compound  space group  case  method  remark  result
4H-SiC  P63mc  complex of a Ge-for-Si substitution and a vanadium-for-Si substitution, 4H polytype, charge 0, spin 1/2, on the hexagonal site of Si and the quasi-cubic site of Si, about Cs symmetry, nucleus: Si with 4 C at 1.86 to 1.89 Å, 3.13 Å from the atom with the most spin, mean of 2 alike  HSE06  -  spin density integrated over the atom's Voronoi cell 0.008 electrons; PAW-sphere s spin population of the atom 0.003 electrons; site-projected net spin of p character (PAW sphere) 0.004 electrons
a single In adatom at an A step (with a square microfacet) of Rh(111)  -  -  transition-state theory on PBEsol  the same calculation in r2SCAN+rVV10 missed its lab check on barriers; the prefactor is assumed, and may be tenfold off  exchange-mediated step-descent rate per path, 25 °C 0.0025 s⁻¹; exchange-mediated step-descent rate per path, 100 °C 2.2 s⁻¹; exchange-mediated step-descent rate per path, 250 °C 5200 s⁻¹; exchange-mediated step-descent rate per path, 400 °C 380000 s⁻¹
amorphous In-Zn mixed oxide with a molar In-to-Zn ratio of 1:5  -  O atom (bonded to 4 Zn; 3.53 Å from the defect) at interstitial H (charge +1; as a hydroxyl; nearest metals In at 2.5 Å, Zn at 2.5 Å, Zn at 2.6 Å, Zn at 2.8 Å and Zn at 2.8 Å)  r²SCAN  such values missed their lab check; a learned potential made the glass; includes a lasting rearrangement of the glass; the sign means little, as η is near 1  ¹⁷O quadrupole coupling C_Q (eQV_zz/h) 1.99 MHz; electric field gradient asymmetry parameter 0.90
amorphous In-Ga oxide (In:Ga = 1:2)  -  hydroxyl's O at interstitial H (charge +1)  LAK with a full core hole on r2SCAN geometries  such values missed their lab check; a learned potential made the glass; some sites aren't minima in HSE06; some sites include a lasting rearrangement of the glass  shift in the O K-edge onset energy relative to the same atom in the defect-free structure, highest value among 32 sites 2.96 eV; variability (1 SD) of the O K-edge absorption threshold shift across 32 sites 0.47 eV; per-atom defect-induced shift of the O K-edge onset, averaged over the 7 O sites coordinated by 2 Ga 1.86 eV; shift in the O K-edge absorption threshold from that of the same atom with no defect, average of the 7 sites with bonds to 2 indium and 1 gallium atoms 1.93 eV; shift in the O K-edge absorption threshold from that of the same atom with no defect, average of the 10 sites with bonds to 1 indium and 1 gallium atoms 1.76 eV; shift in the O K-edge absorption threshold from that of the same atom with no defect, average of the 4 sites with bonds to 1 indium and 2 gallium atoms 1.83 eV
α-cristobalite SiO2(101) at a hydroxyl coverage of 4.9 nm⁻² (one OH per silanol Si)  -  reaction O-Sn(NMe2)3* + H2 → O-SnH(NMe2)2* + HNMe2 (co-reactant's ligand exchange; following O-H* + Sn(NMe2)4 → O-Sn(NMe2)3* + HNMe2; the grafted Sn is bonded to one O of the surface), simulation box cross-sectional area: 1.63 nm2  HSE06-D3(BJ)//r2SCAN+rVV10  r2SCAN+rVV10 missed its lab check on barriers  transition-state energy above the adsorbed reactants 0.83 eV; relative energy of the TS (separated reactants = 0) 0.71 eV; backward activation energy from the adsorbed product complex 1.31 eV; effective barrier with desorption included (largest climb from any state to a later one along the reaction path) 0.83 eV
AlSb (space group F-43m) doped with 2.7×10²⁰ cm⁻³ Si occupying 1.56% of the Al sublattice  -  neutral dopants in a periodic supercell, lattice constants fixed at the undoped r2SCAN+rVV10 values, without SOC  LAK on r2SCAN geometries  not checked against measurements  energy of the L valley above the CBM (undoped) 0.216 eV; undoped-host Γ-valley offset E_Γ − E_c 0.706 eV
diffusion of Nb along the fcc Ir Σ5 (210)[001] symmetric tilt GB  -  -  GGA-PBEsol  the same calculation in r2SCAN missed its lab check  migration energy of the Nb–vacancy pair on Ir sites along [001] 2.02 eV; activation energy for migration of the Nb interstitial or interstitialcy along [001] 2.01 eV; activation energy for migration of the Nb interstitial or interstitialcy along [1-20] 2.40 eV
Pca2₁ HfO2 with Y on 3.12% and V on 3.12% of the cation sites  -  zero external stress, single Hf30YVO64 SQS cell, concerted ferroelectric switching via tetragonal geometry  r2SCAN+rVV10  the tetragonal structure is distorted  mean anion displacement between the two polarization states, relative to the cations 0.535 angstrom; path-averaged dynamical charge of the anion -1.93 e
Al(CH3CH(CH2)CH3)3 adsorbed on Al-terminated RuAl(100) precovered with 1.9 (EtCp) per nm²  -  slab area 1.61 × 10⁻¹⁴ cm² per cell  optB88-vdW//rev-vdW-DF2  the same calculation in rev-vdW-DF2 missed its lab check on clean surfaces; the layer rearranges into a lower form than its reference  adsorption energy (negative values indicate binding) -1.28 eV
β-Si3N4(10-10) (NH2: 4.5 nm⁻², NH: 4.5 nm⁻²)  -  band of the rock of NH2 bonded to Si (4 modes per cell) at the reacting site before the step N-H* + Hf(NMe2)4 → N-Hf(NMe2)3* + HNMe2, computational cell 1.3 nm² in area  rev-vdW-DF2  such values missed their lab check in r2SCAN+rVV10  intensity-weighted mean harmonic frequency 925 cm^-1
diamond cubic Si  -  Au_Si-Sb_Si, Q = +1, S = 1/2, point group ~Cs  DD-PBE0 on HSE06 geometries  the ground state is unsure  combined contribution of all gold atoms to the net spin magnetisation 0.16 electrons; combined contribution of all antimony atoms to the net spin magnetisation 0.01 electrons; combined contribution of all silicon atoms to the net spin magnetisation 0.83 electrons
the reaction MoO2F2* → MoOF2* + O* on Mo(110) precovered with 10.7 O per nm²  -  1.12 nm² cell  rev-vdW-DF2  this method missed its lab check on clean surfaces' barriers; the layer rearranges into a higher form than its reference, and a lower one may exist; the layer has a lower arrangement that the search missed; the barrier may be far too high, as the path may not begin at the reactant's lowest pose  E_a from the adsorbed reactant 0.95 eV